aminated m-HfO2(001) with 3.8 bridging NH2/nm² and 3.8 bridging OH/nm², C atom (in C7H5CoO2; bonded to H, 2 C and Co; one of 5 alike) of reacted CoCp(CO)2 (turned into C7H7CoNO2 (with NH2 from the slab, on Hf)), coverage 0.95 × 10¹⁴ cm⁻² / HSE06 ΔSCF on r²SCAN+rVV10 geometries (remark: its lab check passed, but had no case like this; the surface is metastable, as it has a lower form; other products may be lower; less sure, as electrons probably drifted into a level that the hole pulls down) / C 1s binding energy (referenced to the vacuum level of the adsorbate-free surface, calibrated to one measured line) 289.16 eV
Si3N4(10-10) (β phase, NH2: 4.5 nm⁻², NH: 4.5 nm⁻²), C atom (in C5H7O2, which has no bond to the surface; bonded to 3 H and C; one of 2 alike) of reacted acetylacetone (enol) (split into C5H7O2 (with no bond to the surface) and H (on N)), coverage 0.76 × 10¹⁴ cm⁻² / HSE06 ΔSCF on r²SCAN+rVV10 geometries (remark: its lab check passed, but had no case like this; other products may be lower) / C 1s binding energy (referenced to the vacuum level of the adsorbate-free surface, calibrated to one measured line) 289.27 eV
pristine (0001) facet of α-phase Al2O3, C atom (in C2H6ClSi; bonded to 3 H and Si; C-Si 1.83 Å) of reacted SiMe2Cl2 (split into C2H6ClSi (on O) and Cl (on Al)), coverage 0.73 × 10¹⁴ cm⁻² / r²SCAN ΔSCF on r²SCAN+rVV10 geometries (remark: its lab check passed, but had no case like this; other products may be lower) / C 1s binding energy (referenced to the vacuum level of the adsorbate-free surface, calibrated to one measured line) 288.58 eV
hydroxylated (0001) surface of wurtzite ZnO with 5.6 bridging OH groups per nm², C atom (bonded to H, 2 C and Hf) of intact adsorbed HfCp(NMe2)3, coverage 0.92 × 10¹⁴ cm⁻² / PBEsol ΔSCF on r²SCAN+rVV10 geometries (remark: its lab check passed, but had no case like this; the slab has an unscreened polarization field; partly dissociated, with a bond stretched by over 18%; the slab's own field lowers the top's lines by roughly 0.2 eV against the substrate's; a bond of the surface opens) / C 1s binding energy (referenced to the vacuum level of the adsorbate-free surface, calibrated to one measured line) 286.49 eV
clean GaAs(110) surface, C atom (bonded to H and 2 C; one of 2 alike) of intact adsorbed MgCp2, coverage 0.74 × 10¹⁴ cm⁻² / r²SCAN ΔSCF on r²SCAN+rVV10 geometries (remark: its lab check passed, but had no case like this; partly dissociated, with a bond stretched by over 18%) / C 1s binding energy (referenced to the vacuum level of the adsorbate-free surface, calibrated to one measured line) 288.80 eV
bare m-ZrO2(-111) surface, C atom (bonded to O, and to Zr of the surface) of intact adsorbed CO, coverage 0.75 × 10¹⁴ cm⁻² / r²SCAN ΔSCF on r²SCAN+rVV10 geometries (remark: its lab check passed, but had no case like this; less sure, as electrons probably drifted into a level that the hole pulls down) / C 1s binding energy (referenced to the vacuum level of the adsorbate-free surface, calibrated to one measured line) 293.74 eV
uncovered (0001) face of cobalt, C atom (in CH3; bonded to 3 H, and to 3 Co of the surface) of the adsorbed product of the step GaMe3 → GaMe2* + Me*, coverage 1.19 × 10¹⁴ cm⁻² / RPBE ΔSCF on r²SCAN+rVV10 geometries (remark: its lab check passed, but had no case like this; the product may have lower forms) / C 1s binding energy (referenced to the Fermi level, calibrated to one measured line) 283.89 eV
hydroxylated bixbyite In2O3(111), with 3.4 bridging OH per nm², C atom (in C2H3O2; bonded to 2 O and C) of the adsorbed product of the step OH* + AcOH → OAc* + H2O, coverage 0.56 per nm² / r²SCAN ΔSCF on r²SCAN+rVV10 geometries (remark: the product may have lower forms; less sure, as electrons probably drifted into a level that the hole pulls down) / C 1s binding energy (referenced to the vacuum level of the adsorbate-free surface, calibrated to one measured line) 293.00 eV
bare TiN(100), C atom (in C6H18N3Zr; bonded to 3 H and N; one of 6 alike) of the adsorbed product of the step Zr(NMe2)4 → Zr(NMe2)3* + NMe2*, coverage 0.86 per nm² / r²SCAN ΔSCF on r²SCAN+rVV10 geometries (remark: its lab check passed, but had no case like this; the program warned about the relaxation's electronic state; the product may have lower forms; the hole is probably overscreened in this small cell) / C 1s binding energy (referenced to the Fermi level, calibrated to one measured line) 286.61 eV
uncovered (110) face of copper, C atom (in C6H5CoO; bonded to O and Co, and to 2 Cu of the surface) of the adsorbed product of the step CoCp(CO)2 → Co(C5H5)(CO)* + CO*, coverage 0.93 × 10¹⁴ cm⁻² / PBEsol ΔSCF on r²SCAN+rVV10 geometries (remark: its lab check passed, but had no case like this; the product may have lower forms) / C 1s binding energy (referenced to the Fermi level, calibrated to one measured line) 285.78 eV
unpassivated germanium (100) in the p(2×2) tilted-dimer structure, C atom (in C9H17N2Zr; bonded to H, 2 C and Zr; one of 5 alike) of the adsorbed product of the step ZrCp(NMe2)3 → Zr(C5H5)(NMe2)2* + NMe2*, coverage 0.78 × 10¹⁴ cm⁻² / HSE06 ΔSCF on r²SCAN+rVV10 geometries (remark: its lab check passed, but had no case like this; the product may have lower forms; less sure, as electrons probably drifted into a level that the hole pulls down) / C 1s binding energy (referenced to the vacuum level of the adsorbate-free surface, calibrated to one measured line) 290.04 eV
α-cristobalite SiO2(101) with 4.9 single silanols per nm², C atom (in a molecule with no bond to the surface; bonded to 2 H, O and C; one of 3 alike) of intact adsorbed B(OEt)3, coverage 0.61 per nm² / r²SCAN ΔSCF on r²SCAN+rVV10 geometries (remark: its lab check passed, but had no case like this) / C 1s binding energy (referenced to the vacuum level of the adsorbate-free surface, calibrated to one measured line) 292.45 eV